According to DFT (PBEsol), Ti substituting for Co at the coincidence interface of Si-terminated CoSi2(111) with Ti(0001) (one solute atom per 0.86 nm², matched at 7:12 surface cells, rotated by 10.9°, Ti strained by -2.2% and -2.2%) (remark: the same calculation in r2SCAN missed its lab check; an idealized interface, with no sites tried inside the Ti; the partner has distorted; the interface was relaxed in a higher electronic state; the conductor would break within itself first) has a Rice-Wang ΔW_sep per solute, solute retained on the cleaved CoSi2 surface (< 0 embrittling) of -0.05 eV. At the DFT (PBEsol) level, a single O adatom on Nb(110) (remark: not checked against measurements) shows an energy of adsorption from the free atom (negative for stable adsorption) of -8.248 eV. At the rev-vdW-DF2 level, the Cl adatom on Br-precovered, Si-terminated NbSi2(10-12) (6.5 Br/nm²) (1.53 nm² cell) (remark: the surface itself rearranges) shows a shortest adsorbate-to-substrate Cl–Si bond distance of 2.12 angstrom. At the r2SCAN meta-GGA level, a Zn atom (bonded to 5 O; 3.85 Å from the defect) at interstitial H (charge +1; as a hydroxyl; nearest metals Zn at 2.4 Å, In at 2.6 Å, In at 2.8 Å, In at 2.8 Å and In at 3.4 Å) in a-In-Zn-O (cation ratio In:Zn = 2:1) (remark: not checked against measurements; a learned potential made the glass; includes a lasting rearrangement of the glass; without the cell's charged background, about 0.2 eV higher per unit of positive charge; with the core hole its sign may differ) shows a Zn 1s binding energy shift in the initial-state approximation, relative to the Zn mean in the pristine film of -0.27 eV and a Zn 1s binding energy shift in the initial-state approximation, relative to the same atom without the defect of -0.10 eV.